First-principles data

## h-boron nitride (P63/mmc, hexagonal), B_N-Mg_B complex, at the measured lattice, charge +2, spin 1/2, about Cs symmetry, nucleus: B with 3 N at 1.53 to 1.62 Å, part of the defect and with the most spin
r2SCAN on HSE06 geometries results
remark: the sign means little, as η is near 1
¹¹B quadrupolar coupling constant CQ: -0.69 MHz